ordered W0.5Mo0.5N in P-3m1, #164, under an applied pressure of 16 GPa by AM05 → density of states within about 0.2 eV of the Fermi energy 0.407 states/eV per atom, average Fermi velocity 7.890 10⁵ m/s
RuBiO3 in R3c, #161, [0001] axis strained uniaxially by +0.75% by r²SCAN+rVV10 → density of states within about 0.2 eV of the Fermi energy 0.652 states/eV per atom
Mg4VN4 in P-43m, -2.4% biaxial strain in the (001) plane by r²SCAN+rVV10 → density of states within about 0.2 eV of the Fermi energy 0.295 states/eV per atom, DOS spin polarization near EF 100 %, largest local spin magnetic moment μ_spin 1.075 Bohr magnetons
Hg5S3Se2 in R-3m, on the lattice of Pb5S3Se2 by DFT (PBEsol) (remark: doubtful) → density of states within about 0.2 eV of the Fermi energy 0.443 states/eV per atom
TaZrMo4 in F-43m, at 10 GPa by DFT (PBEsol) → density of states within about 0.2 eV of the Fermi energy 0.653 states/eV per atom
ZrTiVSi3 in Amm2, +1.5% shear strain between [001] and [010] by AM05 → density of states within about 0.2 eV of the Fermi energy 0.479 states/eV per atom, E_strain 1.258 meV atom⁻¹, shear stress component 1.777 GPa
Cu2YLaSb4 in P4mm, #99 by r²SCAN+rVV10 → density of states within about 0.2 eV of the Fermi energy 0.280 states/eV per atom
TaWTe4 in P-6m2, #187 by r2SCAN meta-GGA → density of states within about 0.2 eV of the Fermi energy 0.473 states/eV per atom